Computed values

According to HSE06 + spin-orbit coupling, the InAlAs (In fraction 0.75)–Al$_{0.6875}$Ga$_{0.3125}$As$_{0.8125}$Sb$_{0.1875}$ heterointerface on InP(110) has an electron barrier from the first layer into the second of 0.549 eV, a hole barrier from the first layer into the second of 0.026 eV, a theoretical first layer's gap of 0.900 eV and a theoretical second layer's gap of 1.476 eV.

At the r²SCAN+rVV10 with HSE06 band edges level, Fm-3m Al(111) on P-3m1 HfSe2(0001) (remark: this method failed a lab check: a barrier's change between two metals on one substrate) shows an electron barrier of 0.20 eV and a hole barrier of 0.80 eV.

According to HSE06 + spin-orbit coupling, the Si–SiGe (Ge fraction 0.21875) heterointerface on Si$_{0.75}$Ge$_{0.25}$(001) has an electron barrier from the first layer into the second of 0.180 eV, a hole barrier from the first layer into the second of -0.118 eV, a theoretical first layer's gap of 0.961 eV and a theoretical second layer's gap of 1.023 eV.

According to r²SCAN with HSE06 band edges, a film of Ir$_{2}$Si on Si(001), with Sb segregation (remark: this method failed its lab check) has an electron barrier of 0.58 eV and a hole barrier of 0.54 eV.

At the r²SCAN+rVV10 with HSE06 band edges level, the face-centered cubic Al(110)/tetragonal AlGaAs$_{2}$(100) [zincblende (110)] interface (remark: this method failed a lab check: a barrier's change between two metals on one substrate) shows an electron barrier of 0.99 eV and a hole barrier of 0.76 eV.

According to r2SCAN, the interface between a-Ho$_{0.9}$Ca$_{0.1}$O$_{1.45}$ and GaN (remark: a learned potential made the glass) has an insulator density of 7.957 g/cm³ and an insulator's optical permittivity of 3.749.

At the r²SCAN with HSE06 band edges level, a film of Na on diamond(110) (remark: this method failed its lab check) shows an electron barrier of 3.66 eV and a hole barrier of 1.63 eV.

According to HSE06 + spin-orbit coupling, Ge/ZnSe on GaAs(110) (remark: this method failed a lab check: barrier for electrons) has an electron barrier from the first layer into the second of 0.052 eV. Measurements on the interface of Ge with ZnSe find a conduction band offset of 0.51 eV (in size, average value, amorphous and crystalline Ge, photoemission).

According to r²SCAN+rVV10 with HSE06 band edges, I41/amd LuVO4(100) on Pnma Ca2GeO4(101) has a valence offset (film less substrate) of -0.44 eV and a conduction offset (film less substrate) of -1.47 eV.

At the r²SCAN with hybrid band edges level, the interface between a-Sc$_{2}$O$_{3}$ and InGaAs$_{2}$ (remark: a learned potential made the glass; this method failed its lab check) shows an electron barrier of 2.674 eV and a hole barrier of 2.582 eV.

At the r²SCAN+rVV10 level, tetragonal Ta$_{2}$Si(101)/orthorhombic Bi$_{2}$O$_{2}$S(110) (remark: this method failed a lab check: work of separation) shows a work of separation of 2.14 J/m².

At the r²SCAN+rVV10 with HSE06 band edges level, R-3m Ba3Nb2O8(01-12) on Pnma LaRhO3(001) shows a valence offset (film less substrate) of -1.94 eV and a conduction offset (film less substrate) of 2.11 eV.